Computed values

When MnFe3Sb8O16 (space group C222) is calculated with PBE+U, the E_form is -1.7 eV/atom.

We ran PET-OMat-S+D3(BJ) (machine-learned potential) on ZrSn2S4Se2 (space group P3m1) and found that its E_form is -0.8 eV/atom.